Calculated properties

With r²SCAN+rVV10, we obtain for Fe2Co3Ni3 (space group Pmmm) a density of states within about 0.4 eV of the Fermi level of 0.698 states/eV per atom, a spin polarisation near the Fermi level of -62.34 % and a largest spin moment on one atom of 3.037 μB.
With HSE06, we obtain for CdBiO2Br (0 1 0) (space group P2_1/m, no. 11) (thickness t = 4.2 Å) an electron affinity of 3.24 eV.
With PBEsol, we obtain for HfGeSi4N8 (space group I-4) a lattice constant a of 6.748 Å and a lattice constant c of 6.594 Å.
Calculations on 2H-SiGe (10-10) (10.2-Å-thick slab passivated with hydrogen) with PBEsol yield a theoretical smallest direct gap of 0.736 eV.
With MACE-MPA-0 (machine-learned potential), we obtain for CaPbHfTiO6 (space group Pm, no. 6) an elastic Debye temperature of 362.3 K.
With MACE-MPA-0+D3(BJ) (machine-learned potential), we obtain for MgCdTiSnO6 (space group R3, no. 146) an energy of formation of -2.38 eV/atom.
With TPSS, we obtain for RuCuAl4 (space group P4/mmm, no. 123) a density of states within about 0.4 eV of the Fermi level of 0.367 states/eV per atom.
Calculations on MnFe2Ni9 (0001) (space group P-3m1, no. 164) (thickness t = 6.1 Å) with PBEsol yield a net moment of 1.20 μB/atom.
With r²SCAN, we obtain for SnSi (space group F-43m, no. 216) a shear modulus (Hill average) of 41.10 GPa, a Young's modulus (Hill average) of 101.6 GPa, an energy of mixing from Si and Sn in the Fd-3m structure of 161.1 meV/atom, a Poisson's ratio (Hill average) of 0.236, a longitudinal speed of sound in a polycrystal of 5.171 km/s and a transverse speed of sound in a polycrystal of 3.038 km/s.
Calculations on the point defect In_Ir in TiIrO4 (space group Cmmm, no. 65) (1 of 4 replaced) with PBEsol yield a substitution energy of -1.66 eV.
With PBE, we obtain for a slab cut parallel to the (10-11) plane of LiNbO3 (thickness ≈ 9 Å) a theoretical smallest direct gap of 3.759 eV.
Calculations on zinc-blende HfC (space group F-43m, no. 216) with LDA yield a shear modulus (Hill average) of 22.53 GPa, a Young's modulus (Hill average) of 64.84 GPa, an elastic constant C11 of 183.3 GPa, an elastic constant C12 of 173.9 GPa and an elastic constant C44 of 54.61 GPa. When HfC (Fm-3m) is measured, the Young's modulus is 400 GPa (293 K). When HfC (rock salt, Fm-3m) is measured, the shear modulus is 179 GPa.